## InS2Se2Ta (space group P21/c)
PBEsol results
E_form: -0.52 eV atom⁻¹

## FeNiSi (space group Cmcm)
PBEsol results
remark: not the ground state
E_form: -0.36 eV atom⁻¹

## Ge3Si3N8 (space group Pm)
PBEsol+D3 results
E_form: -0.83 eV atom⁻¹

## Ge4Si (space group C2/m)
PBE results
E_form: 0.02 eV atom⁻¹